Formula & Space group & Theory & Incompressibility [GPa] \\
\hline
InScYN3 & #107 & PET-OMat-S (machine-learned potential) & 160 \\